According to PBE, tetragonal CHfNTi (space group P4/mmm, no. 123) (ε_biax = -1% in the (001) plane) has a lowest ω_opt(Γ) (< 0 if imaginary) of 222.5 cm^-1.
At the PET-OMAD-S (machine-learned potential) level, rhombohedral CRh2W2 (space group R-3m, no. 166) shows a lowest ω_opt(Γ) (< 0 if imaginary) of 82.88 cm^-1.
At the PBE+D3(BJ) level, TlGaSeTe (space group P-6m2) shows a lowest ω_opt(Γ) (< 0 if imaginary) of 16.17 cm^-1.
According to MACE-MPA-0 (machine-learned potential), monoclinic C5Ta3W3 (space group Cm, no. 8) has a lowest ω_opt(Γ) (< 0 if imaginary) of 73.43 cm^-1.
At the PET-MAD-S 1.6 (machine-learned potential) level, hexagonal aluminum nitride (AlN) (space group P6_3/mmc, no. 194) shows a lowest ω_opt(Γ) (< 0 if imaginary) of 202.0 cm^-1.
At the PBE level, rutile iridium oxide (ε_biax = +0.5% in the (110) plane) shows a lowest ω_opt(Γ) (< 0 if imaginary) of 172.8 cm^-1.
At the PBEsol level, trigonal ordered Cd0.5Zn0.5Se (space group P3m1, no. 156) shows a lowest ω_opt(Γ) (< 0 if imaginary) of 40.28 cm^-1.
According to MACE-MPA-0 (machine-learned potential), rhombohedral CGeMgSe (space group R3m, no. 160) has a lowest ω_opt(Γ) (< 0 if imaginary) of 85.98 cm^-1.
According to PBE, MoRu (space group P-6m2) (-2.4% biaxial strain in the (0001) plane) has a lowest ω_opt(Γ) (< 0 if imaginary) of 137.7 cm^-1.
According to PBE, tetragonal Ga4Na (space group I4/mmm, no. 139) (ε_biax = -3.6% in the (001) plane) has a lowest ω_opt(Γ) (< 0 if imaginary) of 63.71 cm^-1.
At the PET-MAD-S 1.6 (machine-learned potential) level, rhombohedral LaN5Y4 (space group R-3m, no. 166) (ε_biax = +1% in the (0001) plane) shows a lowest ω_opt(Γ) (< 0 if imaginary) of 70.82 cm^-1.
At the SevenNet-l3i5 (machine-learned potential) level, rhombohedral O3SeSn2 (space group R-3m, no. 166) shows a lowest ω_opt(Γ) (< 0 if imaginary) of 43.32 cm^-1.
At the PET-MAD-S 1.6+D3(BJ) (machine-learned potential) level, cinnabar (HgS) (space group P3221) shows a lowest ω_opt(Γ) (< 0 if imaginary) of 38.45 cm^-1.
At the PBE level, SiO2 (space group P6222) (+0.5% uniaxial strain along [0001]) (remark: doubtful) shows a lowest ω_opt(Γ) (< 0 if imaginary) of -54.70 cm^-1.
According to r2SCAN, cubic platinum diarsenide (PtAs2) (space group Pa-3, no. 205) has a lowest ω_opt(Γ) (< 0 if imaginary) of 106.3 cm^-1.
According to vdW-DF, cubic cobalt monogermanide has a lowest ω_opt(Γ) (< 0 if imaginary) of 129.6 cm^-1.
According to r2SCAN+rVV10, rhombohedral ReSSe (space group R3m, no. 160) (remark: doubtful: it relaxed to a cell whose proportions differ from the given one's by over 8%) has a lowest ω_opt(Γ) (< 0 if imaginary) of 197.4 cm^-1.
At the PBEsol level, trigonal titanium dioxide (TiO2) (space group P3_221, no. 154) (lattice fixed to that of GeO2) shows a lowest ω_opt(Γ) (< 0 if imaginary) of 112.3 cm^-1.
At the PBE level, WMoO6 (space group P4/mmm) (at 9 GPa) shows a lowest ω_opt(Γ) (< 0 if imaginary) of -377.3 cm^-1.
At the SevenNet-l3i5 (machine-learned potential) level, orthorhombic Al2Co (space group Cmmm, no. 65) shows a lowest ω_opt(Γ) (< 0 if imaginary) of -96.05 cm^-1.
At the Tersoff (force field) level, orthorhombic ordered Si0.5Ge0.5 (space group Pmma, no. 51) (biaxially strained by +1% in the (001) plane, cell otherwise fixed) shows a lowest ω_opt(Γ) (< 0 if imaginary) of 178.7 cm^-1.
At the PET-OMat-S (machine-learned potential) level, tetragonal Co2NbTi (space group P4/mmm, no. 123) shows a lowest ω_opt(Γ) (< 0 if imaginary) of 127.2 cm^-1.
At the MACE-MPA-0 (machine-learned potential) level, trigonal Co6Ga2Mn3Si (space group P-3m1, no. 164) shows a lowest ω_opt(Γ) (< 0 if imaginary) of 97.52 cm^-1.
At the PET-OMat-S (machine-learned potential) level, Fe2CoPdB4 (space group Pm) shows a lowest ω_opt(Γ) (< 0 if imaginary) of 145.7 cm^-1.
At the PBE level, rhombohedral ordered Cd0.75Zn0.25S0.75Se0.25 (space group R3m, no. 160) shows a lowest ω_opt(Γ) (< 0 if imaginary) of 52.12 cm^-1.
At the PET-OMat-S (machine-learned potential) level, monoclinic HfIr2NiSi4 (space group Pm, no. 6) shows a lowest ω_opt(Γ) (< 0 if imaginary) of 69.94 cm^-1.
At the r2SCAN level, hexagonal AgBaBi (space group P6_3/mmc, no. 194) (external pressure of 1 GPa) shows a lowest ω_opt(Γ) (< 0 if imaginary) of 36.22 cm^-1.
At the PBEsol level, a sheet of SnSSe (on the lattice of PtSSe) shows a lowest ω_opt(Γ) (< 0 if imaginary) of 137.5 cm^-1.
At the PBE level, B2 TiRu (space group Pm-3m) (+3.6% biaxial strain in the (111) plane, other dimensions held) shows a lowest ω_opt(Γ) (< 0 if imaginary) of 175.5 cm^-1.
According to PBEsol, Al2PAs (space group P-4m2) (+3.6% shear strain between [100] and [001]) has a lowest ω_opt(Γ) (< 0 if imaginary) of 113.4 cm^-1.
At the PET-OMat-S+D3(BJ) (machine-learned potential) level, InB3N3P (space group Pmm2) shows a lowest ω_opt(Γ) (< 0 if imaginary) of -150.2 cm^-1.
At the MACE-MPA-0 (machine-learned potential) level, tetragonal CoMnPd (space group I4mm, no. 107) (remark: doubtful: it relaxed to a cell whose proportions differ from the given one's by over 8%) shows a lowest ω_opt(Γ) (< 0 if imaginary) of 121.6 cm^-1.